PBE0-D3(BJ) predicts that the gas-phase reaction AlMe2I → AlMe2 + I has an Al-I bond distance to the departing ligand in the reactant complex of 2.496 angstrom, a Wiberg-Mayer bond order to the leaving group (total) of 1.08, a compliance-based force constant of the bond that breaks of 155 N/m, a Q_Bader(L), L = leaving ligand, reactant geometry of -0.78 e and a non-ZPE-corrected dissociation energy to fragments in their unrelaxed geometries of 393 kJ mol⁻¹.